Compound & Symmetry & Case & Method & Remark & E$_{MAE}$ (easy axis > 0) [meV/atom] & Uniaxial magnetocrystalline anisotropy constant K$_u$ (positive for easy axis) [MJ/m³] \\
\hline
Co2FeB2 & P4/mbm & on the lattice of W2FeB2 & DFT-PBEsol & doubtful & 0.019 & 0.294 \\